According to r2SCAN meta-GGA, KNaO (P4/nmm, #129) has a static dielectric constant κ of 11.6.